Simulation summary

When Al on Ga's site with added F near the interface of amorphous SiO2 on amorphous InGaZnO4 (model 2) (4.1 Å into the a-InGaZnO4 from interface 1) is calculated with TASK (remark: one site in one model; shallow levels aren't counted; includes a wider rearrangement of the stack), the stable charge state across the a-InGaZnO4 band gap is -1 e.